Simulation summary

Compound & Symmetry & Case & Method & Remark & ⁹¹Zr isotropic hyperfine coupling constant [MHz] \\
\hline
monoclinic ZrO$_2$ & P2$_1$/c, monoclinic & fluorine–scandium defect pair (FO–ScZr), charge +1, spin 1/2, on the O site with 3 Zr at a mean 2.09 Å, about C1 symmetry, nucleus: Zr with 7 O at 2.05 to 2.24 Å, 2.19 Å from the atom with the most spin & PBEsol on HSE06 geometries & the isotropic part is numerically unsure by about 3 MHz; the isotropic part lacks core polarization & 7.24 \\